| crystal | case | functional | remark | result |
|---|---|---|---|---|
| antipolar Pbca-HfO<sub>2</sub> with 6.25% of the host cations replaced by cadmium and 3.12% of the oxygen sites left vacant to compensate | stress-free, one quasi-random Hf30Cd2O62 cell | r2SCAN+rVV10 | - | unit-cell volume per cation site 33.14 Å³ |
| antipolar orthorhombic (Pbca) ZrO2 with Y on 6.25% of the cation sites, Ti on 3.12% of the cation sites and compensating vacancies on 1.56% of the O sites | stress-free, one quasi-random Zr29Y2TiO63 cell | r2SCAN+rVV10 | - | unit-cell volume per cation site 33.85 Å³ |
| wurtzite AlN doped with B (25% of all cation sites), with the dopants filling adjacent c-planes in sequence | stress-free, Al36B12N48 cell | r2SCAN+rVV10 | - | unit-cell volume per cation site 19.54 Å³; ratio of lattice constants c/a 1.528; mean dimensionless internal parameter, u 0.3713 |
| tetragonal (P42/nmc) ZrO2 with La on 12.5% of the cation sites and compensating vacancies on 3.12% of the O sites | clamped to the polar phase's (001) plane at -2% biaxial strain, in its own lowest orientation, one quasi-random Zr28La4O62 cell | r2SCAN+rVV10 | the tetragonal cell is distorted, and is tetragonal only on average | unit-cell volume per cation site 34.25 Å³; average in-plane stress (positive = tensile, negative = compressive) -4.9 GPa |
| wurtzite GaN with Lu on 16.7% of the cation sites | (0001) film at +1% biaxial strain, one quasi-random Ga40Lu8N48 cell | r2SCAN+rVV10 | - | unit-cell volume per cation site 24.43 Å³; ratio of lattice constants c/a 1.573; mean dimensionless internal parameter, u 0.3847; average in-plane stress (positive = tensile, negative = compressive) 3.4 GPa |
| antipolar orthorhombic (Pbca) ZrO2 with Al on 6.25% of the cation sites, compensating vacancies on 1.56% of the O sites and uncompensated vacancies on 1.56% of the O sites | stress-free, one quasi-random Zr30Al2O62 cell | r2SCAN+rVV10 | - | unit-cell volume per cation site 33.22 Å³ |
| barium-doped ZrO<sub>2</sub> in the polar Pca2_1 phase, Ba on 6.25% of cation sites with compensating V_O on 3.12% of O sites | stress-free, one quasi-random Zr30Ba2O62 cell, uniform polarization reversal with oxygen crossing the cation planes, through Pbcm | r2SCAN+rVV10 | - | saddle-point volume per cation site 34.00 Å³; theoretical band gap (at the transition state) 3.85 eV |
| Er-substituted wurtzite AlN (4.17% cation-site substitution) | stress-free, one quasi-random Al46Er2N48 cell, uniform polarization reversal through the layered hexagonal structure | r2SCAN+rVV10 | 4f levels left out | saddle-point volume per cation site 20.09 Å³; c/a (TS) 1.294; theoretical band gap (at the transition state) 3.67 eV |
| polar orthorhombic (Pca21) ZrO2 with Ti on 9.38% of the cation sites | stress-free, one quasi-random Zr29Ti3O64 cell, uniform polarization reversal with oxygen crossing the cation planes, through Pbcm | r2SCAN+rVV10 | - | saddle-point volume per cation site 32.65 Å³; theoretical band gap (at the transition state) 3.46 eV |
| Pbcn-Hf<sub>0.5</sub>Zr<sub>0.5</sub>O<sub>2</sub> containing 3.12 at.% Ga (cation basis) and 1.56 at.% F (anion basis) | stress-free, one quasi-random Zr16Hf15GaO63F cell | r2SCAN+rVV10 | - | unit-cell volume per cation site 36.48 Å³ |
| zinc blende Al0.75Sc0.25N with Hf on 18.8% of the cation sites and compensating vacancies on 6.25% of the cation sites | stress-free, one quasi-random Al24Sc12Hf9N48 cell | r2SCAN+rVV10 | - | unit-cell volume per cation site 24.32 Å³ |
| polar Pca2₁ Hf<sub>0.5</sub>Zr<sub>0.5</sub>O<sub>2</sub> with cation-site fractions of 6.25% Ca and 6.25% W | stress-free, one quasi-random Hf14Zr14Ca2W2O64 cell | r2SCAN+rVV10 | - | unit-cell volume per cation site 33.63 Å³; ⟨δ<sub>polar</sub>⟩ of the anions from fluorite sites 0.281 Å |
| Mg-substituted wurtzite ZnO (66.7% cation-site substitution) | stress-free, one quasi-random Mg32Zn16O48 cell, lowest unconstrained path found for polarization reversal in 48 formula units | r2SCAN+rVV10 | - | saddle-point volume per cation site 22.86 Å³; c/a (TS) 1.398; theoretical band gap (at the transition state) 2.95 eV |
| Pca2_1 ZrO<sub>2</sub>:(La,Gd) with 3.12% La and 3.12% Gd on the cation sublattice and 1.56% charge-compensating V_O on the O sublattice | stress-free, one quasi-random Zr30LaGdO63 cell, uniform polarization reversal through the tetragonal structure | r2SCAN+rVV10 | 4f levels left out | saddle-point volume per cation site 34.52 Å³; theoretical band gap (at the transition state) 3.97 eV |
| layered hexagonal phase of GaN containing calcium at 25% and titanium at 25% of the cation sites, constrained to stay flat | stress-free, one quasi-random Ga24Ca12Ti12N48 cell | r2SCAN+rVV10 | - | unit-cell volume per cation site 24.72 Å³; ratio of lattice constants c/a 1.297 |
| w-Al<sub>0.75</sub>Sc<sub>0.25</sub>N with Mg at 12.5% of the metal sites and charge-balancing vacancies at 4.17% of the N sites | stress-free, one quasi-random Al30Sc12Mg6N46 cell, lowest unconstrained path found for polarization reversal in 48 formula units | r2SCAN+rVV10 | - | saddle-point volume per cation site 22.06 Å³; c/a (TS) 1.305; theoretical band gap (at the transition state) 1.03 eV |
| Pbcn-HfO<sub>2</sub> containing 3.12 at.% Sc (cation basis) and 1.56 at.% F (anion basis) | stress-free, one quasi-random Hf31ScO63F cell | r2SCAN+rVV10 | - | unit-cell volume per cation site 36.44 Å³ |
| polar orthorhombic (Pca21) Hf0.5Zr0.5O2 with Ti on 12.5% of the cation sites | stress-free, one quasi-random Hf14Zr14Ti4O64 cell, uniform polarization reversal with the polar and spacer layers swapping roles | r2SCAN+rVV10 | another path to the same state is lower | saddle-point volume per cation site 34.90 Å³; theoretical band gap (at the transition state) 3.75 eV |
| antipolar Pbca-HfO<sub>2</sub> with 6.25% of the host cations replaced by boron and 1.56% of the oxygen sites left vacant to compensate | stress-free, one quasi-random Hf30B2O63 cell | r2SCAN+rVV10 | - | unit-cell volume per cation site 32.86 Å³ |
| polar Pca2₁ HfO<sub>2</sub> with cation-site fractions of 6.25% Lu and 6.25% Ta | stress-free, one quasi-random Hf28Lu2Ta2O64 cell, uniform polarization reversal with the polar and spacer layers swapping roles | r2SCAN+rVV10 | another path to the same state is lower | saddle-point volume per cation site 35.28 Å³; theoretical band gap (at the transition state) 4.63 eV |
| antipolar Pbca ZrO<sub>2</sub> doped with 6.25 cat.% Ce that successively fills adjacent cation planes perpendicular to the b axis of the polar phase | stress-free, Zr30Ce2O64 cell | r2SCAN+rVV10 | - | unit-cell volume per cation site 34.11 Å³ |
| La-substituted wurtzite Al<sub>0.67</sub>Sc<sub>0.33</sub>N (8.33% cation-site substitution) | (0001) film at 0% biaxial strain, one quasi-random Al28Sc16La4N48 cell, lowest unconstrained path found for polarization reversal in 48 formula units | r2SCAN+rVV10 | - | saddle-point volume per cation site 24.89 Å³; c/a (TS) 1.557; theoretical band gap (at the transition state) 2.77 eV |
| layered hexagonal (held flat) GaN with Mg on 8.33% of the cation sites and Zr on 8.33% of the cation sites | stress-free, one quasi-random Ga40Mg4Zr4N48 cell | r2SCAN+rVV10 | - | unit-cell volume per cation site 22.83 Å³; ratio of lattice constants c/a 1.386 |
| wurtzite Al<sub>0.67</sub>Sc<sub>0.33</sub>N with 2.08% of the anions replaced by As | stress-free, one quasi-random Al32Sc16N47As cell | r2SCAN+rVV10 | - | unit-cell volume per cation site 23.36 Å³; ratio of lattice constants c/a 1.526; mean dimensionless internal parameter, u 0.3964 |
| wurtzite GaN with Zn on 16.7% of the cation sites and Si on 16.7% of the cation sites | stress-free, one quasi-random Ga32Zn8Si8N48 cell, uniform polarization reversal through the layered hexagonal structure | r2SCAN+rVV10 | - | saddle-point volume per cation site 21.54 Å³; c/a (TS) 1.416; theoretical band gap (at the transition state) 1.60 eV |
| lutetium-doped ZrO<sub>2</sub> in the polar Pca2_1 phase, Lu on 12.5% of cation sites with compensating V_O on 3.12% of O sites | stress-free, one quasi-random Zr28Lu4O62 cell | r2SCAN+rVV10 | - | unit-cell volume per cation site 34.30 Å³; ⟨δ<sub>polar</sub>⟩ of the anions from fluorite sites 0.225 Å |
| zinc blende AlN with Mg on 16.7% of the cation sites and Zr on 16.7% of the cation sites | stress-free, one quasi-random Al32Mg8Zr8N48 cell | r2SCAN+rVV10 | - | unit-cell volume per cation site 23.11 Å³ |
| antipolar orthorhombic (Pbca) ZrO<sub>2</sub> co-doped with 6.25 cat.% Y and 6.25 cat.% Ta | clamped to the polar phase's (001) plane at -2% biaxial strain, in its own lowest orientation, one quasi-random Zr28Y2Ta2O64 cell | r2SCAN+rVV10 | - | unit-cell volume per cation site 33.80 Å³; average in-plane stress (positive = tensile, negative = compressive) 0.4 GPa |
| antipolar orthorhombic Pbca Hf<sub>0.5</sub>Zr<sub>0.5</sub>O<sub>2</sub> with a germanium cation fraction of 6.25% | clamped to the polar phase's (001) plane at -1% biaxial strain, in its own lowest orientation, one quasi-random Hf15Zr15Ge2O64 cell | r2SCAN+rVV10 | - | unit-cell volume per cation site 32.83 Å³; average in-plane stress (positive = tensile, negative = compressive) -0.9 GPa |
| polar o-phase HfO<sub>2</sub> (Pca2_1) doped with Ca on 3.12% of cation sites, with 1.56% of the O sites vacant for charge compensation and a further 1.56% vacant uncompensated | stress-free, one quasi-random Hf31CaO62 cell, uniform polarization reversal with oxygen crossing the cation planes, through Pbcm | r2SCAN+rVV10 | - | saddle-point volume per cation site 32.33 Å³; theoretical band gap (at the transition state) 1.55 eV |
| AlN (wurtzite), Sr content 12.5% and Si content 12.5% of cation sites | stress-free, one quasi-random Al36Sr6Si6N48 cell | r2SCAN+rVV10 | - | unit-cell volume per cation site 22.47 Å³; ratio of lattice constants c/a 1.603; mean dimensionless internal parameter, u 0.3817 |
| non-polar orthorhombic (Pbcn) Hf0.5Zr0.5O2 with Sn on 6.25% of the cation sites and uncompensated vacancies on 1.56% of the O sites | stress-free, one quasi-random Hf15Zr15Sn2O63 cell | r2SCAN+rVV10 | - | unit-cell volume per cation site 36.42 Å³ |